1. K4MnMo4O15 [P-3]: HSE06 theoretical minimum vertical gap between the valence and conduction bands 4.04 eV
2. Ba2CuAs3 [Fmmm]: r2SCAN+rVV10 density of states at the Fermi energy 0.29 per eV per atom
3. monoclinic C$_{14}$H$_{6}$F$_{8}$Si [C2/c]: r2SCAN+rVV10 cell volume per atom 11.0 Å3/atom
4. orthorhombic Rb$_{2}$CrCl$_{5}$·H$_{2}$O [Pnma]: r2SCAN+U Rb 4p electron count per atom (filled states) 6.0, rubidium 4p band centre (filled states only, valence band top at zero) -8.46 eV, Cr 3d electron count per atom (filled states) 4.2, chromium 3d band centre (filled states only, valence band top at zero) -1.64 eV, O 2p electron count per atom (filled states) 5.0, oxygen 2p band centre (filled states only, valence band top at zero) -5.07 eV
5. triclinic C$_{10}$H$_{12}$MoO$_{2}$S$_{4}$ [P$\bar{1}$]: r2SCAN+rVV10 E$_{f}$ -0.22 eV/atom
6. rhombohedral ordered In$_{0.5}$Al$_{0.5}$As [R3m]: HSE06 theoretical minimum vertical gap between the valence and conduction bands 1.39 eV, theoretical band gap in the presence of spin-orbit coupling 1.26 eV, theoretical smallest same-k valence-to-conduction gap with SOC 1.26 eV
7. monoclinic C$_{4}$H$_{6}$CdN$_{8}$S$_{2}$ [P2$_{1}$/c]: r2SCAN + SOC r2SCAN band gap with spin-orbit coupling 3.49 eV
8. rhombohedral Ba$_{3}$GdScS$_{6}$ [R$\bar{3}$c]: r2SCAN+rVV10 E$_{f}$ -2.47 eV/atom